We ran r2SCAN+rVV10 on Sn<sub>5</sub>STe<sub>4</sub> [Imm2, No. 44] (lattice fixed to that of Ge<sub>5</sub>STe<sub>4</sub>) and found that its near-Fermi-level density of states (DOS, window half-width ≈ 0.2 eV) is 0.160 states/eV per atom. We ran HSE06+D3 on C<sub>6</sub>H<sub>5</sub>AsO<sub>3</sub> [P2<sub>1</sub>/m, No. 11] (under 1 GPa pressure) (remark: doubtful: two programs disagree under rVV10) and found that its electron band mass is 1.79 mₑ.